Computed values

| Formula | Space group | System | Theory | Remark | Result |
|---|---|---|---|---|---|
| AlN | - | Mg–B defect pair (Mg_Al–B_Al), charge +1, spin 1, about Cs symmetry, nucleus: Al with 4 N at 1.87 to 1.91 Å, 5.88 Å from the atom with the most spin, mean of 2 alike | HSE | the isotropic part lacks core polarization | aluminum-27 A-tensor principal value closest to zero -11.7 MHz; principal ²⁷Al hyperfine coupling of second-largest magnitude -12.9 MHz; ²⁷Al principal hyperfine constant Aii (largest in magnitude) -13.3 MHz |
| Ti diffusion along the Σ11 (113)[1-10] symmetric tilt grain boundary in fcc Rh | - | - | RPBE | the same calculation in r2SCAN missed its lab check | relative energy of substitutional Ti, referenced to the most stable Ti state there 0.00 eV; energy of the Ti–vacancy complex on Rh sites above the most stable Ti configuration there 1.33 eV |
| 8-formula-unit perovskite BaZrO3 cell containing 2 Nb in place of Zr and 1 vacant Ba site | - | lowest arrangement found, stress-free, space group R-3m | r2SCAN+rVV10 | not checked against measurements | average Ba–ligand bond length 2.919 Å; shortest Ba bond length 2.809 Å; effective coordination number of Ba 11.9; largest deviation of Ba from its ideal lattice site 0.00 Å; average Zr–ligand bond length 2.097 Å; shortest Zr bond length 2.057 Å |
| am-Ga2O3 | - | Ga atom (bonded to 5 O; 3.12 Å from the defect) at an O vacancy (charge 0; the missing O was bonded to 3 Ga; nearest metals Ga at 1.6 Å, Ga at 1.6 Å, Ga at 2.7 Å, Ga at 3.1 Å and Ga at 3.6 Å) | HSE06 on r2SCAN geometries | such values missed their lab check; a learned potential made the glass; the sign means little, as η is near 1 | gallium-71 quadrupolar coupling C_Q 11.5 MHz |
| 4H-SiC | - | Mg–Be defect pair (Mg_Si–Be_Si), 4H polytype, charge 0, spin 1, on the hexagonal site of Si and the hexagonal site of Si, about C1 symmetry, nucleus: Si with 4 C at 1.84 to 1.90 Å, 1.87 Å from the atom with the most spin | PBEsol on HSE06 geometries | may be spin-contaminated | Voronoi spin population of the atom 0.013 electrons |
| H-saturated Si(111) (one H per top Si) after 5.2 nm⁻² of exchange, Cl replacing H | - | one impact of a neutral 25 eV Ar atom, incident along the normal, on a line that passes 1.16 Å from Cl 2.0 Å above the top and 1.16 Å from Si 0.1 Å below the top, slab at 0 K, at the moment of the greatest force on the projectile | PBEsol on r2SCAN geometries | not checked against measurements; one trajectory, not a mean | potential energy relative to the slab at rest and the projectile at infinity 7.45 eV |
| h-BN | - | H–vacancy defect pair (H_i–V_N), at the measured lattice, charge 0, atom: B with 1 H at 1.18 Å and 2 N at 1.43 Å, 1.2 Å from the defect | r2SCAN ΔSCF | such values missed their lab check, which had only other elements | B 1s core-level shift relative to the perfect crystal -0.67 eV; initial-state B 1s binding-energy shift with respect to the pristine crystal -0.41 eV; final-state contribution to the B 1s core-level shift relative to the perfect crystal -0.26 eV |
| bulk BAs (F-43m) in which 1.56% of the arsenic sites are occupied by tellurium (impurity density 5.7×10²⁰ cm⁻³) | - | periodic array of neutral dopants, at the undoped r2SCAN lattice, no spin-orbit coupling | r²SCAN | not checked against measurements | Fermi energy EF above the conduction-band minimum (CBM) 0.193 eV |
| pristine monoclinic HfO2(001) | - | surface Hf atom (bonded to 4 O, and to N of the adsorbate; 0.8 Å below the adsorbate-free surface's top heavy atom) beside intact adsorbed HfCp(NMe2)3, coverage 0.95 per nm² | r2SCAN ΔSCF on r2SCAN+rVV10 geometries | its lab check passed, but had no case like this; the surface is metastable, as it has a lower form; partly dissociated, with a bond stretched by over 18%; its calibration, in a metal, may not carry over; a bond of the surface opens; less sure, as electrons probably drifted into a level that the hole pulls down; less sure for a transition metal in a compound | Hf 4f7/2 core ionization energy (relative to the vacuum level of the surface with no adsorbate, calibrated using one experimental peak) 21.97 eV |
| saddle point for the gas-phase RhH(CO)4 + F → Rh(CO)4 + HF abstraction reaction | - | doublet path | ωB97X-D3(BJ) | - | Rh···H separation in the bond undergoing cleavage 1.58 Å; Rh-H Mayer bond order (breaking bond) 0.68; r(F–H) for the bond being formed 1.60 Å; Mayer's bond order for the nascent fluorine-hydrogen bond 0.14 |
| gas-phase dissociation TaCl4(Me-amd)⁻ → TaCl3(Me-amd)⁻ + Cl | - | Me-amd: N,N'-dimethylacetamidinato | ωB97M-V//ωB97X-D3(BJ) | not checked against measurements; a ground state's spin is unsure; spin-contaminated | dissociation energy D_0 4.70 eV |
| HfSiO4 | I41/amd | Y on Hf's site next to a vacancy of O, charge 0, spin 1/2, about Cs symmetry | HSE | this charge is never the stable one | total net spin on hafnium atoms 0.05 electrons; total net spin on oxygen atoms 0.32 electrons; total net spin on silicon atoms 0.56 electrons; total net spin on yttrium atoms 0.06 electrons |
| interstitial Mn in amorphous InGaZnO4 | - | charge +3, mean over cells' lowest sites | r²SCAN | this method missed its lab check; a learned potential made the glass | NN distance around Mn 1.87 Å |
| ZrHfO4 | Pc | N–Al defect pair (N_O–Al_Hf), polar orthorhombic phase, Hf and Zr in alternate (001) planes, charge +3, at a 3-fold site of O, C1 symmetry, local vibrational mode: the 2nd highest of 2, an asymmetric O-N-O stretch | r²SCAN | its lab check passed, but had no case like this | vibrational frequency in the harmonic approximation 951 1/cm; harmonic vibrational frequency with the defect's ¹⁴N replaced by ¹⁵N 933 1/cm |
| tetragonal perovskite TiBaO3 | - | Ag-for-Ti substitution | r²SCAN | the perfect host is probably unstable at 0 K; this charge state isn't settled | QTAIM charge of the Ag atom with the defect in the -1 charge state 1.23 e |
| amorphous Si3N4 with 4.3 NH2 and 4.3 NH per nm² | - | etch step (*N)2SiF2 + HF(g) → (*N)SiF3 + *NH (HF breaking the Si-N back bond; once the site has reacted with 1 HF), at the Si that starts bonded to F at 1.59, F at 1.60, N at 1.72 and N at 1.73 Å, whose 1.72 Å bond breaks, 1.16 nm² cell | r2SCAN+rVV10 | not checked against measurements; one patch of a glass that a learned potential made; one site of one small amorphous model; the surface is metastable, as it has a lower form | ΔE_ads prior to reaction (< 0 when bound) -0.83 eV; relative energy of the product at the best site found (separated reactants as zero) -1.49 eV |